DFT results

r²SCAN with HSE06 band edges run on IrLa on SiO₂ (remark: a learned potential made the glass; doubtful) finished: hole barrier height = 6.13 eV
r²SCAN with hybrid band edges run on Si₀.₇Ba₀.₃O₁.₇ gate dielectric on GaN (remark: a learned potential made the glass) finished: band offset VBM(GaN) − VBM(Si₀.₇Ba₀.₃O₁.₇) = 1.63 eV
r²SCAN with HSE06 band edges run on MnTi on amorphous ZrO2 (remark: a learned potential made the glass; doubtful) finished: hole barrier height = 4.12 eV
r²SCAN with HSE06 band edges run on Ni3Au on amorphous ZrO2 (remark: a learned potential made the glass; doubtful) finished: hole barrier height = 3.44 eV
r²SCAN with HSE06 band edges run on Ca₃Ti on HfSiO₄ (remark: a learned potential made the glass; doubtful) finished: hole barrier height = 5.02 eV
r²SCAN+rVV10 with HSE06 band edges run on SiTe₂(01-11)/PbSe(100), lattice match 2 (remark: this method failed a lab check: a barrier's change between two metals on one substrate) finished: hole barrier height = -0.145 eV
r²SCAN with HSE06 band edges run on Ru₃Rh on HfSiO₄ (remark: a learned potential made the glass; doubtful) finished: hole barrier height = 4.00 eV
r²SCAN with HSE06 band edges run on AgNb on HfSiO₄ (remark: a learned potential made the glass; doubtful) finished: hole barrier height = 4.74 eV
r²SCAN with HSE06 band edges run on Nb3Ni on amorphous ZrO2 (remark: a learned potential made the glass; doubtful) finished: hole barrier height = 3.87 eV
r²SCAN+rVV10 with HSE06 band edges run on Sn(100)/1L-Bi₂Te₃ (remark: this method failed a lab check: a barrier's change between two contacts, against spectra) finished: hole barrier height = 1.28 eV
r²SCAN with HSE06 band edges run on Mo₃Ta on SiO₂ (remark: a learned potential made the glass; doubtful) finished: hole barrier height = 5.27 eV
r²SCAN with hybrid band edges run on amorphous Si0.6Al0.4O1.8 on GaN (remark: a learned potential made the glass) finished: band offset VBM(GaN) − VBM(Si₀.₆Al₀.₄O₁.₈) = 1.54 eV
r²SCAN with HSE06 band edges run on Pb₃Mo on Al₂O₃ (remark: a learned potential made the glass; doubtful) finished: hole barrier height = 4.31 eV
r²SCAN+rVV10 with HSE06 band edges run on monolayer PbI2 on Ta(100) (remark: the sheet didn't stay whole; this method failed a lab check: a barrier's change between two contacts, against spectra) finished: hole barrier height = 1.28 eV
r²SCAN with HSE06 band edges run on Hf₃Pt on SiO₂ (remark: a learned potential made the glass; doubtful) finished: hole barrier height = 5.54 eV
r²SCAN with HSE06 band edges run on Cd₃Ru on ZrO₂ (remark: a learned potential made the glass; doubtful) finished: hole barrier height = 4.08 eV